First-principles data

Compound & Symmetry & Case & Theory & Result \\
\hline
alpha-WB & I41/amd & +4.5% uniaxial strain along [100], other dimensions held & r2SCAN+rVV10 & N(E) within ~0.2 eV of EF 0.300 states/eV per atom; strain energy 34.53 meV atom⁻¹; σ_uniaxial (tensile > 0) 22.79 GPa \\
Cu3Ag2Sn & Amm2 & +1.2% uniaxial strain along [100] & PET-OMat-S (machine-learned potential) & strain energy 0.237 meV atom⁻¹; σ_uniaxial (tensile > 0) 0.417 GPa \\